Q: What does SCAN+rVV10 give for the (010) surface plane of BaMgAl₂Si (barium magnesium aluminum silicide) [Imm2, orthorhombic] (9.2 Å film) (remark: doubtful: it includes the strain energy of another functional's geometry)?
A: The surface energy is 1.01 J/m2.

Task: estimate the optB88-vdW result for the (10-10) surface plane of Sc₆PtSe₂ (scandium platinum selenide) [P-62m, hexagonal] (12.9 Å film) (remark: doubtful: it includes the strain energy of another functional's geometry).
Answer: surface energy 0.85 J/m2